First-principles data

At the transition-state theory on optB88-vdW//r2SCAN+rVV10 level, the reaction Cu(hfac)2 → C10HCuF12O4* + H* (by C-H scission; Cu(hfac)2 = bis(hexafluoroacetylacetonato)copper) on Ru(0001) (clean surface) (1.57 nm² surface unit cell, gas-phase pressure of 10 Pa) (remark: r2SCAN+rVV10 missed its lab check on sticking probabilities) shows a log10(k_−1/s⁻¹) for the reverse step at 250 °C of 0.7 and a log10 of the reactive uptake coefficient at 250 °C of 0.0.
According to transition-state theory on optB88-vdW//r2SCAN+rVV10, the reaction O-H* + RuO4 → O-RuO3(OH)* on amorphous Al2O3 with 7.2 OH per nm² (1.11 nm² cell, gas at 10 Pa) (remark: r2SCAN+rVV10 missed its lab check on sticking probabilities; one patch of a glass that a learned potential made; the slab has a lower form) has a log10(k_−1/s⁻¹) for the reverse step at 250 °C of 4.8.